{"formula": "hydroxylated (-111) surface of monoclinic HfO2 with terminal and bridging OH coverages of 2.3 and 2.3 nm⁻², respectively", "case": "tricarbonyl(2,3-dimethylbutadiene)ruthenium adsorbed, 1.31 nm² periodic slab, gas held at 10 Pa", "xc": "transition-state theory on r2SCAN+rVV10", "remark": "not checked against measurements", "log10 θ_eq of the intact molecule at 250 °C, neglecting reactions": -4.9}
{"formula": "clean W(110) surface", "case": "reaction MoCl5 → MoCl4* + Cl* at a full inhibitor layer of FC6H4NH2 (bound by FC6H4NH2 → C6H5NF* + ½ H2; 2.7 per nm²), less one molecule per cell,, slab cell with a surface area of 1.48 nm²", "xc": "r2SCAN+rVV10", "remark": "not checked against measurements; the inhibitors move aside, over an unknown barrier", "apparent activation energy relative to the separated reactants [eV]": -4.93, "activation barrier from the adsorbed state [eV]": 0.29, "increase in TS energy caused by the inhibitor, relative to the uninhibited surface, each at its best site [eV]": 1.83, "reaction energy with the products still adsorbed, referenced to the separated reactants [eV]": -6.26}
{"formula": "bare Ru(0001)", "case": "reaction [C8H18O3P]* + HfCl4 → Cl* + [C8H18O3P]HfCl3* at a full inhibitor layer of octylphosphonic acid (bound by OctPO3H2 → PC8H18O3* + ½ H2; 5.7 per nm²), 1.57 nm² cell, gas at 10 Pa", "xc": "transition-state theory on rev-vdW-DF2//r2SCAN+rVV10", "remark": "not checked against measurements; a lower path may exist; from a constrained structure, not a true saddle; the top may be a constrained point on the way into the layer; with estimated vibrations", "lg(k/s⁻¹) for the reaction starting from the adsorbed state, 250 °C": -25.3}
{"formula": "clean TiN(100)", "case": "reaction AlHMe2 → C2H6Al* + H* (by C-H scission, on the surface's metal atoms; AlHMe2 = hydridodimethylaluminium) at a full inhibitor layer of aniline (bound by aniline → C6H6N* + ½ H2; 4.5 per nm²), slab cell with a surface area of 1.78 nm²", "xc": "optB88-vdW//r2SCAN+rVV10", "remark": "not checked against measurements; other bonds change too", "reaction energy with the products still adsorbed, referenced to the separated reactants [eV]": 0.86}
{"formula": "a-SiO2 with an OH site density of 4.1 sites/nm²", "case": "GaCl3 adsorbed on a full inhibitor layer of (dimethylamino)trimethylsilane (bound by SiMe3(NMe2) + H* → SiC3H9* + C2H7N; 2.8 per nm²), less one molecule per cell,, slab cell with a surface area of 1.45 nm²", "xc": "transition-state theory on optB88-vdW//r2SCAN+rVV10", "remark": "not checked against measurements; one patch of a glass that a learned potential made; the slab has a lower form; with estimated vibrations", "molecular desorption activation energy from the local Arrhenius slope at 250 °C [eV]": 1.08, "log10 of the molecular desorption rate constant in s⁻¹ at 150 °C": 5.0, "log10 of the molecular desorption rate constant in s⁻¹ at 250 °C": 7.4, "log10 of the molecular desorption rate constant in s⁻¹ at 350 °C": 9.1}